## pyrophanite (MnTiO3) in R-3, ion: O, by: vacancy, directions: 1
a learned potential (on structures that it relaxed and DFT didn't) results
migration barrier for O by vacancies along the easiest path, by a learned potential: 0.83 eV